First-principles data

crystal  symmetry  system  functional  result
Mg3In2AlP3Se3  Pmn21  -  r²SCAN+rVV10  ΔH_f -0.91 eV per atom
Ba2Zn3Ga5  P-4m2  -  r²SCAN+rVV10  V/N 21.7 Å3/atom
Cd3TeSe2  I-4m2  -  the study of doping limits (r²SCAN+rVV10, against HSE06's band edges)  p-type Fermi-level pinning energy above the valence-band maximum -0.16 eV; n-type Fermi-level limit below E_C -0.69 eV
KLa2Te3  P63/mmc  -  GGA-PBEsol  total magnetic moment per atom 0.00 μB per atom
HgBe7Te8  P3m1  -  G0W0 with spin-orbit coupling  calculated VBM–CBM gap 2.07 eV
La2Th2UO10(01-15) surface  R-3m  -  r²SCAN  specific surface energy 0.83 J m⁻²
Na2ZnSiSe4  P4/nbm  -  r²SCAN+rVV10  K_0 34 GPa
ordered Hf0.5Zr0.5OsIrAl(112) surface  P-4m2  -  r²SCAN  electron work function 4.47 eV
Ba2GeN2  P42/mbc  -  HSE06  calculated VBM–CBM gap 0.31 eV
Ni17B8(331) surface  Fm-3m  no spin  r²SCAN  electron work function 4.80 eV
CdAl2GeAs4  I-42m  -  r²SCAN+rVV10  total magnetic moment per atom 0.00 μB per atom
Ir3PdSb4  P63/mmc  -  r²SCAN  ΔH_f -0.28 eV per atom
Mg3Ni7B2C  Cm  no spin  r²SCAN  ΔH_f -0.17 eV per atom
ReNi23Si8  P4/mmm  -  r²SCAN  K_0 241 GPa
Li6YSb3  R-3m  -  r²SCAN  total magnetic moment per atom 0.00 μB per atom
MnRh3Ga4  I4/mmm  -  r²SCAN  total magnetic moment per atom 0.00 μB per atom
Sr2VSbO6(010) surface  Cmc21  -  r²SCAN  specific surface energy 0.57 J m⁻²
CsScSe2  P63/mmc  -  r²SCAN+rVV10  total magnetic moment per atom 0.00 μB per atom
Pd2AuCd  P4/mmm  -  r²SCAN  K_0 147 GPa
Ba2Sc2(B2O5)(BO3)2  P21/c  -  r²SCAN  total magnetic moment per atom 0.00 μB per atom
Mg3HgB6O13  R3m  -  HSE06  calculated VBM–CBM gap 4.79 eV
ZnGeO3  C2/c  -  HSE06 with spin-orbit coupling where it matters, over all directions  CBM effective mass 0.31 m₀
CaPb2MgTe2O12  P-3  -  r²SCAN+rVV10  V/N 12.8 Å3/atom
Ta2BC  Cmcm  dilute Cu solute  r²SCAN  dissolution energy of copper 1.59 eV; enthalpy of dissolution per Cu atom at saturation 1.59 eV; relaxation volume of the Cu solute 6.7 Å3; heat of solution at saturation minus that from the element 0.00 eV